Calculated properties

Within r²SCAN, Ti4VMoC3N3 in P63mc is found to have a magnetic moment of 0.00 μB per atom.
tetragonal lithium barium iodide Li2BaI4 in No. 97 was studied in HSE, where its calculated minimum vertical gap between the valence and conduction bands equals 4.65 eV.
Within r2SCAN+rVV10, monoclinic SiB2O5 in No. 4 is found to have a barrier height for layer gliding of 12.12 meV/Å² and a barrier height for layer gliding (at the higher-barrier gap where there are two) of 12.12 meV/Å².
Within r²SCAN, a (101)-oriented oP10-FeB4 surface is found to have a WF of 4.83 eV.
TlPb2O2I in P21/m was studied in r2SCAN+rVV10, where its bulk modulus B equals 25 GPa.
Within r²SCAN, hexagonal lanthanum platinum phosphide LaPtP in No. 194 is found to have a mass density of 9.52 g/cm^3, an energy above the lowest-energy combination of other phases of -90 meV per atom, a cohesive energy Ec of 5.88 eV/atom and a D(EF) of 0.28 per eV per atom.
Within r²SCAN, a (211)-oriented cubic Nb-In compound Nb3In surface in No. 223 is found to have a surface energy γ of 1.92 J/m².
Within r²SCAN, orthorhombic Cs2XeF6 in No. 64 is found to have a mass density of 4.04 g/cm^3, an energy above the lowest-energy combination of other phases of 161 meV per atom and a cohesive energy Ec of 2.30 eV/atom.